DFT results

wurtzite AlN [P63mc], Se on N's site, charge 0, spin 1/2, about Cs symmetry, nucleus: N with 4 Al at 1.88 to 1.89 Å, 1.89 Å from the atom with the most spin by r2SCAN on HSE06 geometries -> quadrupolar coupling constant CQ for nitrogen-14 -0.47 MHz, net unpaired spin inside the atomic Voronoi polyhedron 0.036 electrons
wurtzite GaN [#186], complex of a silicon dopant on a gallium site and a lithium dopant on a gallium site (SiGa–LiGa), charge 0, spin 1/2, about Cs symmetry, nucleus: N with 4 Ga at 1.95 to 1.96 Å, 2.99 Å from the atom with the most spin, mean of 2 alike by r2SCAN on HSE06 geometries -> quadrupolar coupling constant CQ for nitrogen-14 0.24 MHz, net unpaired spin inside the atomic Voronoi polyhedron 0.049 electrons
h-BN, complex of a magnesium dopant on a boron site and boron on the nitrogen site (MgB–BN), at the measured lattice, charge 0, spin 1/2, about C1 symmetry, nucleus: N with 3 B at 1.42 to 1.47 Å, 2.72 Å from the atom with the most spin by r2SCAN on HSE06 geometries -> quadrupolar coupling constant CQ for nitrogen-14 0.58 MHz, net unpaired spin inside the atomic Voronoi polyhedron 0.033 electrons